Calculated properties

Q: What does r2SCAN+rVV10 give for the reaction Mo(MeCp)(CO)2(NO) → O* + C8H7MoNO2* (Mo(MeCp)(CO)2(NO) = dicarbonyl(methylcyclopentadienyl)(nitrosyl)molybdenum) at a full inhibitor layer of acetylacetone (enol) (bound by Hacac → C5H7O2* + ½ H2; 2.7 per nm²) on clean W(110) surface (1.48 nm² supercell) (remark: not checked against measurements; the top may be a constrained point on the way into the layer)?
A: The transition-state energy (relative to the separated reactants) is 0.23 eV.

Q: What does r2SCAN+rVV10 give for P42/nmc-phase ZrO$_2$ whose cation sites are 6.25% Y and whose O sites are 1.56% vacant, the vacancies compensating the dopant (lattice-matched to the polar phase's (111) plane under +3% biaxial strain, own minimum-energy orientation, cation disorder from a single Zr$_{30}$Y$_2$O$_{63}$ SQS) (remark: this method missed its lab check; the tetragonal cell is distorted, and is tetragonal only on average)?
A: The energy relative to the monoclinic film is 13.4 meV per formula unit.

Task: estimate the HSE06 result for the wurtzite polymorph of ZnO missing 2.08% of its lattice oxygen with the resulting vacancies uncompensated (fully relaxed Zn$_{48}$O$_{47}$ supercell) (remark: this method missed its lab check).
Answer: calculated band gap (counting any defect levels) 2.16 eV

Task: estimate the r2SCAN result for P42/nmc-phase HfO$_2$ whose cation sites are 3.12% Ca and whose O sites are 1.56% vacant, the vacancies compensating the dopant (lattice-matched to the polar phase's (111) plane under 0% biaxial strain, own minimum-energy orientation, cation disorder from a single Hf$_{31}$CaO$_{63}$ SQS) (remark: not checked against measurements; the tetragonal cell is distorted, and is tetragonal only on average).
Answer: shortest edge of the pseudocubic cell 5.077 Å, middle edge of the pseudocubic cell 5.090 Å and longest edge of the pseudocubic cell 5.186 Å

Task: estimate the r2SCAN on HSE06 geometries result for a substitutional scandium impurity in Si (charge 0, spin 1/2, about Cs symmetry, nucleus: Si with 4 Si at 2.35 to 2.36 Å, 7.17 Å from the atom with the most spin, mean of 2 alike) (remark: sensitive to the k-mesh).
Answer: net spin on the atom (in its Voronoi cell) 0.009 electrons

Q: What does r2SCAN+rVV10 give for an unsupported (111) nanosheet comprising 5 cationic layers of m-HfO$_2$ (P21/c) (NH$_3$ uptake: 3 per 49 Å² per face) (remark: not checked against measurements)?
A: The mean bond length in cation layer 1 (counted from the surface, mean of both faces) is 2.131 Å, the mean bond length in cation layer 2 (counted from the surface, mean of both faces) is 2.123 Å and the mean bond length in cation layer 3 (counted from the surface, mean of both faces) is 2.124 Å.

Task: estimate the HSE06 ΔSCF on r2SCAN+rVV10 geometries result for an N atom (bonded to 2 C and Zr, and to Al of the surface; one of 3 alike) of intact adsorbed Zr(NMe2)4 on pristine (0001) facet of α-phase Al$_2$O$_3$ (surface coverage 0.73 nm⁻²) (remark: its lab check passed, but had no case like this).
Answer: core-level N 1s binding energy (from the vacuum level of the adsorbate-free surface, calibrated to one measured line) 403.72 eV

Q: What does r2SCAN+rVV10 give for the etch step *ReCl3 + *Cl → ReCl4(g) (the Re is an adatom, and takes Cl from the terrace) on Re(0001) at a terrace loading of 5.7 Cl/nm² (1.05 nm² surface cell)?
A: The Bader charge of the reacting Cl atom at the transition state is -0.52 e.

Q: What does HSE06 on r2SCAN geometries give for an In atom (bonded to 6 O; 3.93 Å from the defect) at an O vacancy (charge +2; the missing O was bonded to 2 In and 1 Ga; nearest metals In at 2.3 Å, In at 2.5 Å, Ga at 3.0 Å, In at 3.2 Å and Ga at 3.4 Å) in amorphous InGaZnO$_4$ (remark: such values missed their lab check, which had only other elements; a learned potential made the glass)?
A: The quadrupole coupling C_Q of ¹¹⁵In is 197 MHz.

Q: What does rev-vdW-DF2 give for adsorbed BCl$_3$ on bare Pt(111) (associative (non-dissociative) adsorption at 0.94 nm⁻²)?
A: The shortest bond from adsorbate B to surface Pt is 2.10 Å.

Task: estimate the transition-state theory on r2SCAN+rVV10 result for bis(ethylcyclopentadienyl)ruthenium adsorbed on a full inhibitor layer of acetic acid (bound by AcOH + OH* → C2H3O2* + H2O; 3.4 per nm²), less one molecule per cell, on amorphous SiO2 with 4.1 OH per nm² (1.45 nm² cell) (remark: not checked against measurements; one patch of a glass that a learned potential made; the slab has a lower form; with estimated vibrations).
Answer: Arrhenius activation energy of molecular desorption (250 °C) 0.64 eV, log10 of the prefactor of molecular desorption in s⁻¹ (250 °C) 18.2, log10 of the rate constant of molecular desorption in s⁻¹ (150 °C) 10.6, log10 of the rate constant of molecular desorption in s⁻¹ (250 °C) 12.0 and log10 of the rate constant of molecular desorption in s⁻¹ (350 °C) 13.0

Q: What does HSE06 (relaxed in HSE06) give for substitutional F at the O site in a-InGaZnO with In:Ga:Zn = 1:3:2 (remark: a learned potential made the glass; not checked against measurements)?
A: The standard deviation over sites of the reaction energy of filling the O vacancy (from ½F2, charge 0 when empty and +1 when filled, Fermi level at the conduction band minimum) is 0.30 eV and the standard deviation over sites of the reaction energy of filling the O vacancy (from ½F2, charge +2 when empty and +1 when filled, Fermi level at the conduction band minimum) is 0.68 eV.

Task: estimate the r2SCAN-D4//ωB97X-D3(BJ) result for the dissociation of NbF$_4$(NCO) into NbF$_3$(NCO) and F in the gas phase (remark: not checked against measurements).
Answer: bond dissociation energy at 0 K 5.41 eV

Q: What does r2SCAN give for a freestanding (111) thin film (t = 1.76 nm) of Rh [Fm$\bar{3}$m] (8-layer slab at 300 K, current in the [10$\bar{1}$] direction, from site projections within atomic spheres) (remark: the relaxation wasn't fully converged; magnetic here, unlike the bulk, perhaps spuriously; its moments are unsure; functionals differ widely on its moments)?
A: The share of the ballistic conductance (layer 1 from the top) is 13.7 %, the share of the ballistic conductance (layer 2 from the top) is 13.0 %, the share of the ballistic conductance (layer 3 from the top) is 11.5 % and the share of the ballistic conductance (layer 4 from the top) is 11.8 %.

Task: estimate the transition-state theory on ωB97M-V//r2SCAN+rVV10 result for the etch step CH3Cl(g) → CH3 (on 1 O) + Cl (on 1 Ti) (CH3Cl breaking its C-Cl bond) on pristine rutile TiO$_2$(110) (1.15 nm² surface cell) (remark: not checked against measurements; sensitive to the slab's thickness).
Answer: log10 of the rate of crossing the barrier in s⁻¹ (from the gas at 1 Torr, per free site, 250 °C) -10.6, log10 of the rate of crossing the barrier in s⁻¹ (from the gas at 1 Torr, per free site, 600 °C) -5.5, log10 of the rate constant of crossing the barrier in s⁻¹ (from the adsorbed state, 25 °C) -20.3, log10 of the rate constant of crossing the barrier in s⁻¹ (from the adsorbed state, 250 °C) -6.5 and log10 of the rate constant of crossing the barrier in s⁻¹ (from the adsorbed state, 600 °C) 0.9

Task: estimate the r2SCAN+rVV10//rev-vdW-DF2 result for the reaction cyclo[C(C)CHCHCHCH]* → cyclo[C(C)CCHCHCH]* + H* on Ir(111) (remark: not checked against measurements).
Answer: reaction energy (each species adsorbed separately) 0.34 eV

Task: estimate the r2SCAN ΔSCF on HSE06 geometries result for a C atom (bonded to 3 Si at 1.78 to 1.79 Å; 2.1 Å from the defect's centre; 6.0 Å into the 4H-SiC from the interface at the C face (000-1) of 4H-SiC) at a Si vacancy (charge -3; spin moment 1 μB; 3.9 Å into the 4H-SiC from the interface at the C face (000-1) of 4H-SiC) in a stack of SiO2 on the polar faces of 4H-SiC (model 4) (remark: atoms' shifts narrowly missed their lab check; one small model of the interface; the mean of any spin-split line).
Answer: core-level C 1s binding-energy shift (relative to the mean line inside the 4H-SiC without the defect) -2.93 eV

Task: estimate the r2SCAN-D4/SMD//B3LYP-D4 result for the aqueous cleavage of the Si-O bond of Si(OSiH3)2(CH3)-OSiH3 (a cluster model of a low-k organosilicate) by water (helped by H2SO4) (3 further explicit waters, etchant at 1 mol/L, its parts already together, an alternative to the lowest path found, associative path) (remark: this method missed its lab check).
Answer: Gibbs energy barrier at 25 °C (largest rise from the reactants or any minimum reached first) 97.8 kJ/mol

Q: What does r2SCAN+rVV10 give for a slab model of the orthorhombic Pca21 Hf$_{0.5}$Zr$_{0.5}$O$_2$ (100) surface (free-standing, 4 cation layers) (P$_s$ along c, interleaved Hf and Zr atomic layers, double-sided H$_2$O adsorption, 2 per side per 26 Å² cell) (remark: not checked against measurements)?
A: The effective coordination number in cation layer 1 (counted from the polarization's positive face) is 6.8, the effective coordination number in cation layer 2 (counted from the polarization's positive face) is 6.8, the effective coordination number in cation layer 3 (counted from the polarization's positive face) is 6.7 and the effective coordination number in cation layer 4 (counted from the polarization's positive face) is 6.5.

Q: What does LC-ωPBE-D3(BJ)/SMD//B3LYP-D4 with no outer waters give for the ligand-exchange equilibrium [RuF2(OH)2(H2O)2] + HF ⇌ [RuF3(OH)(H2O)2] + H2O in water (remark: not checked against measurements, and ωB97M-V/SMD's mean absolute error on binding constants is 8.1 log units)?
A: The log10 of the equilibrium constant at 25 °C is 3.9.

Q: What does r2SCAN give for Ru [P6$_3$/mmc] (uniaxial strain ⊥ (0001), zero transverse strain)?
A: The lowest phonon frequency (over a small supercell's wavevectors without the translations, negative if imaginary, at 6% tensile strain) is 2.07 THz.

Task: estimate the PBEsol result for O randomly substituted for N in HfN [Fm$\bar{3}$m] (2.9 defects per 100 lattice sites, i.e. 6% of the N sublattice).
Answer: shortest distance from O to the nearest O 3.09 Å, shortest distance from O to the nearest N 3.11 Å, shortest distance from O to the nearest Hf 2.25 Å, shortest distance from N to the nearest N 3.13 Å, shortest distance from N to the nearest Hf 2.16 Å and shortest distance from Hf to the nearest Hf 3.05 Å

Task: estimate the r2SCAN+rVV10//rev-vdW-DF2 result for an atomic C overlayer on CsCl-type RuSi(110) terminated by both Ru and Si (surface cell area 0.97 nm²) (remark: not checked against measurements; the surface itself rearranges).
Answer: mean formation energy per adsorbate (5.1 per nm², against CH4(g) and H2(g)) 2.66 eV and mean formation energy per adsorbate (13.4 per nm², against CH4(g) and H2(g)) 2.87 eV

Task: estimate the ωB97M-V//ωB97X-D3(BJ) result for gaseous IrHF3 (name: trifluorohydridoiridium).
Answer: ground-state spin multiplicity 2

Q: What does PBEsol ΔSCF on r2SCAN+rVV10 geometries give for an N atom (in C8H26N4Zr; bonded to 2 C and Zr; one of 2 alike) of reacted Zr(NMe2)4 (turned into C8H26N4Zr (with H2 from the slab, on O)) on (0001)-oriented 4H-SiC with a single OH attached to every outermost silicon atom (surface coverage 1.02 nm⁻²) (remark: not checked against measurements; an idealized termination; other products may be lower)?
A: The core-level N 1s binding-energy shift (relative to N bonded to 2 C and Zr in gaseous Zr(NMe2)4) is -0.43 eV.

Task: estimate the r2SCAN+rVV10 result for the reaction Si-C + H2 → Si-H + H-C of one molecule with one Si-C bond in hydrogenated amorphous SiCN with 39 atomic percent hydrogen (simulated as Si$_{36}$N$_{22}$C$_{28}$H$_{54}$) (at one 1.92 Å bond picked as typical, with the attacked Si bonded to 2 N and 2 C, and the leaving C to 4 Si at angles of 98°, 106° and 108° to the bond, before the molecule comes) (remark: the glass is a bond-switching model).
Answer: Bader charge of the attacked Si 2.91 e and Bader charge of the leaving C -2.71 e

Task: estimate the rev-vdW-DF2 result for CHCCHCHCC on the silicon-terminated IrSi(011) surface, Miller index referred to axes b < a < c (remark: this method missed its lab check).
Answer: formation energy (against CH4(g) and H2(g)) 8.58 eV

Task: estimate the PBE0-D3(BJ)/SMD//B3LYP-D4 result for the aqueous reaction Si(OH)$_2$NH(SiH$_2$NH)$_3$ (ring cluster model of silicon nitride) + HF with Si–N cleavage at Si(OH)$_2$-NH (3 extra explicit H2O, [etchant] = 1 M, associative pathway) (remark: this method missed its lab check; ωB97M-V's Si-N barriers are far below those from measured etch rates).
Answer: Gibbs energy barrier at 25 °C (largest rise from the reactants or any minimum reached first) 50.1 kJ/mol and log10 of the Eyring rate per bond in s⁻¹ (25 °C, 1 mol/L of etchant) 4.0

Task: estimate the r2SCAN ΔSCF result for an interstitial hydrogen atom in Ge (at the measured lattice, charge +1, atom: Ge with 1 H at 1.65 Å and 3 Ge at 2.43 Å, 1.7 Å from the defect) (remark: such values missed their lab check; one k-point can split like atoms by about 0.3 eV).
Answer: initial-state part of the Ge 2p shift (relative to the perfect crystal) 0.71 eV

Task: estimate the B2GP-PLYP-D3(BJ)//ωB97X-D3(BJ) result for the gas-phase dissociative ionization e⁻ + SiCpH → SiH⁺ + Cp + 2 e⁻ (remark: not checked against measurements).
Answer: thermochemical threshold energy at 0 K 11.00 eV

Task: estimate the HSE06 result for O vacancy near the amorphous HfO$_2$/amorphous In$_3$GaZn$_2$O$_8$ interface (layer: amorphous HfO$_2$, distance from interface 1: 1.1 Å, bonded atoms: 2 Hf + 1 Zn, Fermi level: VBM of a-In$_3$GaZn$_2$O$_8$, reference: O$_2$ molecules) (remark: one site in one model; a lower structure may be missing; not checked against measurements).
Answer: formation energy (charge +2) -1.23 eV

Q: What does scalar-relativistic r2SCAN give for a single gas-phase pair of neutral C and Hg atoms (lowest-energy electronic state found)?
A: The energy of the next electron configuration found above the lowest (0.45 Å apart) is 0.54 eV, the energy of the next electron configuration found above the lowest (1 Å apart) is 0.97 eV and the energy of the next electron configuration found above the lowest (1.1 Å apart) is 0.97 eV.